Simulation summary

Crystal & Symmetry & Case & Functional & Remark & Result \\
\hline
trigonal V$_{2}$N (divanadium nitride) & P$\bar{3}$1m, no. 162 & C interstitial, CH$_{4}$/H$_{2}$ atmosphere at 1 bar per gas, in the absence of compound formation & RPBE on rescaled r²SCAN geometries & not checked against measurements; the lowest interstitial has a host atom off its site, which may take a high barrier to reach; in the undisturbed crystal it would dissolve less, bind to vacancies more strongly and perhaps move faster; beyond the dilute limit, so only a formal value & log10 of the solubility in C atoms per host atom (800 °C) 0.4 \\
hexagonal Ti$_{2}$AlN & P6$_{3}$/mmc, no. 194 & C interstitial, C pushes one N aside and takes its lattice position, CH$_{4}$/H$_{2}$ atmosphere at 1 bar of each gas, barring compound formation & RPBE on rescaled r²SCAN geometries & not checked against measurements; the lowest interstitial has a host atom off its site, which may take a high barrier to reach; in the undisturbed crystal it would dissolve less, bind to vacancies more strongly and perhaps move faster & log10 of the solubility in C atoms per host atom (100 °C) -15.2; log10 of the solubility in C atoms per host atom (400 °C) -6.1 \\